DFT results

* Ni at the Σ3 (112)[1-10] symmetric tilt grain boundary in bcc Mo, substituting on the most open Mo site, one solute atom per 0.73 nm²: DFT (r2SCAN) (remark: this method missed its lab check) energy of the segregated solute minus that of the solute on a substitutional site in bulk Mo -0.17 eV